Calculated properties

1. amorphous SiO2 surface carrying 4.1 × 10¹⁴ OH/cm², loss peak (mostly the O-H stretch of hydrogen-bonded OH bonded to Ru and Si) in the infrared difference spectrum (after less before, reacting groups only, field normal to the surface, 20 cm-1 line width) of the step O-H* + O-Ru(C5H5)* → (O)2Ru* + CpH (earlier: RuCp2 binds at O-H and loses Cp as CpH), in-plane cell area of 1.5 nm²: r2SCAN+rVV10 (remark: not checked against measurements; one small patch, and a learned potential made the glass; the product may have lower forms) infrared intensity lost (per cell, as that of one line of the same height) 2.4 km/mol
2. bare Ir(111), loss peak (mostly the antisymmetric deformation of CH3 bonded to C) in the infrared difference spectrum (after less before, reacting groups only, field normal to the surface, 20 cm-1 line width) of the step Et* + H* → C2H6 (earlier: C2H6 dissociates at a bond to H), 1.0 nm² cell: r2SCAN+rVV10 (remark: not checked against measurements; the product may have lower forms) infrared intensity lost (per cell, as that of one line of the same height) 2.6 km/mol
3. amorphous InGaZnO4 surface carrying 6.9 × 10¹⁴ OH/cm², loss peak (mostly the symmetric C-H stretch of CH3 bonded to Al) in the infrared difference spectrum (after less before, reacting groups only, field normal to the surface, 20 cm-1 line width) of the step O-H* + O-AlMe2* → (O)2AlMe* + CH4 (earlier: AlMe3 monomer binds at O-H and loses Me as CH4), in-plane cell area of 1.2 nm²: r2SCAN+rVV10 (remark: not checked against measurements; one small patch, and a learned potential made the glass; noisy force constants; the product may have lower forms) infrared intensity lost (per cell, as that of one line of the same height) 5.4 km/mol